Computed values

compound & space group & functional & hyperbolic spectral bandwidth Δ(ħω) [eV] & average interband contribution to Im(ε) in the 800–2500 nm range \\
\hline
tetragonal calcium nickel rhodium silicide (Ca₂NiRhSi₂) & P-4m2 & r²SCAN & 0.00 & 24 \\
tetragonal intermetallic In₄Ga₅ & I4/mmm & r²SCAN & 0.00 & 67 \\
tetragonal intermetallic MgRh₅Zn₄ & P4/mmm & r²SCAN & 0.00 & 18 \\
La2Pd9Sn4 & P-3m1 & r²SCAN & 0.00 & 39 \\